Simulation summary

Calculations on Li on Zn's site next to N on O's site in InGaZnO4 (space group P2/m) (Ga and Zn ordered in rows, charge +1, spin 1/2, on the O site with 2 Ga and 2 Zn at a mean 2.03 Å, about C1 symmetry, nucleus: In with 6 O at 2.09 to 2.28 Å, 3.02 Å from the atom with the most spin) with HSE06 (remark: this charge is never the stable one) yield a quadrupolar coupling constant C_Q of ¹¹⁵In of 127 MHz, an asymmetry parameter of the electric-field-gradient (EFG) tensor of 0.68, an atomic spin population (Voronoi partitioning) of 0.000 electrons, a site-projected net spin of s character (PAW sphere) of -0.001 electrons, a p-orbital spin population in the atom's PAW sphere of -0.001 electrons and an integrated d spin density inside the atomic PAW sphere of 0.001 electrons. With DD-PBE0 on HSE06 geometries, we obtain for the N_i defect in bixbyite In2O3 (space group Ia-3) (charge 0, spin 1/2, about C1 symmetry, nucleus: In with 6 O at 2.07 to 2.30 Å, 2.99 Å from the atom with the most spin) a quadrupolar coupling constant C_Q of ¹¹⁵In of 186 MHz and an atomic spin population (Voronoi partitioning) of -0.001 electrons.